Simulation summary

gaseous RhI2 / PBE0-D3(BJ) (remark: a ground state's spin is unsure) / r(Rh-I) between the central atom and the ligand 2.516 angstrom / IAO charge on the central Rh 0.63 e / QTAIM atomic charge q(Rh) at the central atom 0.57 e
gas-phase ligand exchange between RhCl(CO)₂ and AlI₃ to form RhI(CO)₂ and AlClI₂ / ωB97X-D3(BJ) / Rh–I internuclear separation for the new bond in the first-listed product 2.53 angstrom / Mayer bond order of the new Rh-I bond in the first product 0.92 / Hirshfeld atomic charge of rhodium in product 1 0.21 e
gas-phase formation of Rh(CH₂CHCH₂)₂I and CH₃CHCH₂ from Rh(CH₂CHCH₂)₃ and HI by protonolysis / ωB97X-D3(BJ) / Rh–I internuclear separation for the new bond in the first-listed product 2.64 angstrom / Mayer bond order of the new Rh-I bond in the first product 0.83 / Hirshfeld atomic charge of rhodium in product 1 0.30 e / H-C distance (new bond, second product) 1.10 angstrom / MBO of the newly formed H–C bond in product 2 0.96
gaseous RhI(CO)3⁻, doublet, anion of: tricarbonyliodorhodium / ωB97X-D3(BJ) / Rh–I separation 2.729 angstrom / min. Rh-C distance (centre to ligand) 1.876 angstrom / max. central atom-ligand distance d(Rh-C) 1.922 angstrom / minimum C-Rh-C angle 96 ° / largest angle subtended at Rh by two C atoms 143 ° / minimum C-Rh-I angle 94 °